Simulation summary

According to ωB97M-V (PySCF), the oxidative addition of the H3C–SiH3 bond to AlCl has an energy of the insertion transition state relative to the free reactants of 186.03 kJ/mol, an overall reaction energy of -54.80 kJ/mol and a ΔE_ST of the inserting species of 321.44 kJ/mol.

At the HSE06 (PySCF, basis: jun-cc-pV(Q+d)Z) level, the oxidative addition of the H3Si–SiH2Cl bond to SiH(OH) shows an energy of the insertion transition state relative to the free reactants of 5.69 kJ/mol, an overall reaction energy of -175.69 kJ/mol and a ΔE_ST of the inserting species of 139.95 kJ/mol.

At the CCSD(T) at the basis limit level, the oxidative addition of the H3Si–SiH3 bond to GeH(NH2) shows an energy of the insertion transition state relative to the free reactants of 68.61 kJ/mol, an overall reaction energy of -92.69 kJ/mol and a ΔE_ST of the inserting species of 192.41 kJ/mol.

At the CCSD(T) at the basis limit level, the oxidative addition of the H3C–SiH3 bond to CHI shows an energy of the insertion transition state relative to the free reactants of 11.90 kJ/mol, an overall reaction energy of -362.21 kJ/mol and a ΔE_ST of the inserting species of 21.16 kJ/mol.

At the OrbMol (a learned potential, on PBE0 structures) level, the oxidative addition of the H3Si–SiF3 bond to BCl shows an energy of the insertion transition state relative to the free reactants of 26.10 kJ/mol, an overall reaction energy of -220.32 kJ/mol and a ΔE_ST of the inserting species of 203.64 kJ/mol.

At the CCSD(T) at the basis limit level, the oxidative addition of the H3Si–SnH3 bond to AlCl shows an energy of the insertion transition state relative to the free reactants of 85.88 kJ/mol, an overall reaction energy of -79.83 kJ/mol and a ΔE_ST of the inserting species of 290.86 kJ/mol.

At the OrbMol (a learned potential, on PBE0 structures) level, the insertion of AlCl into H3Si-SiF3 shows an energy of the insertion transition state relative to the free reactants of 123.73 kJ/mol, an overall reaction energy of -50.73 kJ/mol and a ΔE_ST of the inserting species of 100.79 kJ/mol.

According to OrbMol (a learned potential, on PBE0 structures), the oxidative addition of the H3C–SiH3 bond to SiHF has an energy of the insertion transition state relative to the free reactants of 72.06 kJ/mol and a ΔE_ST of the inserting species of 179.26 kJ/mol.